According to r²SCAN, a substitutional hafnium impurity at the titanium site in Ta6TiW in Pm-3, cubic (1/4 substitution) has an energy of substitution of 0.4 eV. At the LDA level, a substitutional molybdenum impurity at the chromium site (6-fold site) in AgCr3O8 in P-1, triclinic (1/9 substitution) (remark: doubtful: it includes the strain energy of another functional's geometry) shows an energy of substitution of 0.7 eV.